compound & theory & remark & energy of the defect at the boundary minus that of the same defect in bulk RuAl [eV] \\
\hline
O interstitial diffusion within the plane of the Σ3 (112)[1-10] symmetric tilt GB in CsCl-type RuAl & PBEsol & not checked against measurements & -0.58 \\